α-cristobalite SiO2(101) with 4.9 single silanols per nm², band of the bend of OH bonded to Si (mixed with the Si-O stretch of O bonded to Hf and Si; the lower in wavenumber of 2 such; one mode per cell) at the reacting site after the step Hf-O-H* + SiH(NMe2)3 → Hf-O-SiH(NMe2)2* + HNMe2 (earlier: HfCl4 binds at O-H and loses Cl as HCl, then H2O replaces the grafted group's Cl with OH, releasing HCl (three times)), 1.6 nm² cell | r2SCAN+rVV10 (remark: the product may have lower forms) | assigned motion's contribution to the vibrational band 37 %